orthorhombic V<sub>2</sub>CoNiSiGe in I2<sub>1</sub>2<sub>1</sub>2<sub>1</sub>, #24 / r2SCAN (remark: doubtful: it includes the strain energy of another functional's geometry) / enthalpy of mixing ΔH<sub>mix</sub> from the P-4m2 end members V<sub>2</sub>CoNiSi<sub>2</sub> and V<sub>2</sub>CoNiGe<sub>2</sub>: -0.465 meV per atom